- non-crystalline In–Ga–Zn oxide with [In]:[Ga]:[Zn] = 2:1:1, Ga atom (neighbours O at 1.82, 1.83, 1.88 and 2.10 Å; H at 1.74 Å; nearest metal Ga at 2.98 Å; 1.74 Å from the defect) at an O vacancy holding two H (charge +1; as two H on metals; the missing O was bonded to 1 In, 1 Ga and 2 Zn; nearest metals In at 1.8 Å, Zn at 2.2 Å, Zn at 2.2 Å, Ga at 2.3 Å and Zn at 3.5 Å): LAK on r2SCAN geometries (remark: a learned potential made the glass; the structure isn't a minimum in HSE06; the isotropic part lacks core polarization; this form is never the stable one in HSE06) Ga-69 isotropic HFCC -61.1 MHz, smallest-magnitude principal value of the ⁶⁹Ga hyperfine tensor -37.4 MHz, principal ⁶⁹Ga hyperfine coupling constant of intermediate magnitude -72.0 MHz, ⁶⁹Ga hyperfine principal value (largest in magnitude) -74.0 MHz